At the r²SCAN+rVV10 level, SrPbBr4 in I4_1/amd shows an average volume per atom of 32.8 Å3/atom.

According to DFT (r2SCAN), Ni9H in I4/mmm has an average volume per atom of 9.7 Å3/atom.

At the DFT-PBE level, Mo3Si4N9 in P-6m2 shows an average volume per atom of 11.3 Å3/atom.

According to r²SCAN+U, MnBO3 in Pnma has an average volume per atom of 9.3 Å3/atom.

At the DFT (r2SCAN) level, FeAl2VO6 in R3 shows an average volume per atom of 9.2 Å3/atom.

At the DFT-PBE level, RbTiCl3 in P-6m2 shows an average volume per atom of 27.0 Å3/atom.

According to DFT-PBE, CaYAs in Pnma (no spin) has an average volume per atom of 27.3 Å3/atom.

At the r²SCAN+rVV10 level, NaSbSe2 in C2/c shows an average volume per atom of 26.4 Å3/atom.